First-principles data

Cu4MnSe4 (I-42m), (001) surface, 11.1 Å film / optPBE-vdW / D(E) averaged from about 0.2 eV below to about 0.2 eV above E_F 0.444 states/eV per atom / spin polarization near the Fermi level 89.14 % / largest local magnetic moment (spin contribution) 3.342 μ_B
Y2Pt6Si (C2/m) / vdW-DF3-opt1 / D(E) averaged from about 0.2 eV below to about 0.2 eV above E_F 0.387 states/eV per atom